Calculated properties

Crystal, Space group, System, Theory, Work function [eV]
tetragonal lanthanum iridium arsenide (LaIr2As2), "P4/nmm, no. 129", (101) face, r2SCAN+rVV10, 2.91
hexagonal hafnium copper germanide (Hf3Cu4Ge2), "P-62m, no. 189", (20-21) face, DFT (r2SCAN), 4.13
orthorhombic calcium zinc germanide (Ca3Zn2Ge3), "Cmcm, no. 63", (041) face, DFT (r2SCAN), 3.18
Sc5Si4, P41212, (101) surface, DFT (r2SCAN), 4.22